First-principles data

Task: estimate the r²SCAN result for YCrMoN4 (Pmmn).
Answer: ΔEf -0.92 eV per atom

Q: What does r²SCAN give for Ca2Ru2O7 (No. 46)?
A: The ΔEf is -1.98 eV per atom.

Task: estimate the HSE result for TlInO4H2 (R-3m).
Answer: computed direct band gap 2.43 eV and computed SOC-corrected band gap 2.37 eV

Task: estimate the PET-OMat, harmonic, on a structure that the potential relaxed and DFT didn't result for Bi2CrS4 (No. 11).
Answer: frequency of the softest zone-centre optic mode with a machine-learning interatomic potential (negative when imaginary) 8 1/cm, highest Γ-point phonon frequency without LO-TO splitting (machine-learning potential) 322 1/cm, lowest phonon frequency at cell-doubling wavevectors from a machine-learning potential (negative if imaginary) 4 1/cm, frequency of the most unstable phonon mode with a machine-learned interatomic potential (negative, or 0 if all modes are stable) 0 1/cm, phonon ω_max (MLIP) 323 1/cm and MLIP-predicted mean phonon wavenumber 175 1/cm

Q: What does r²SCAN+rVV10 give for Ag4CoS3 (No. 9)?
A: The net magnetization is 0.00 μB/atom.

Task: estimate the r²SCAN result for AgGaS2 (P3m1).
Answer: computed band gap Eg 1.23 eV
Experimentally, AgGaS2 (chalcopyrite, I-42d) has a band gap of 2.55 eV.

Q: What does GGA-PBEsol give for CsEu2F7 (No. 227)?
A: The Eg (PBEsol, f bands excluded, Hubbard-I valence) is 7.0 eV.

Task: estimate the GGA-PBEsol result for Sc4Fe2NiBe (No. 166).
Answer: shear modulus G 53 GPa and Young's modulus (Y) 136 GPa

Q: What does r²SCAN give for a (120)-oriented surface of CoPd2CuGe2 (No. 31) (NM calculation)?
A: The surface formation energy is 1.23 J m-2.

Q: What does r²SCAN give for LaW2N3 (No. 12)?
A: The net magnetization is 0.00 μB/atom.

Task: estimate the r²SCAN result for a (101)-oriented surface of FeZn (No. 123).
Answer: surface formation energy 1.74 J m-2

Q: What does r²SCAN give for a (100)-oriented surface of MgB13H11 (No. 12)?
A: The surface formation energy is 0.23 J m-2.

Q: What does r²SCAN give for Ti3BO (No. 63)?
A: The B0 is 184 GPa.

Task: estimate the r²SCAN result for ThRu3B2 (No. 191).
Answer: shear modulus G 110 GPa and Young's modulus (Y) 286 GPa

Task: estimate the r²SCAN result for Li5Fe4Co2As6 (No. 35).
Answer: shear modulus G 33 GPa and Young's modulus (Y) 78 GPa

Task: estimate the r²SCAN result for Ga3ZrO6 (No. 58).
Answer: net magnetization 0.00 μB/atom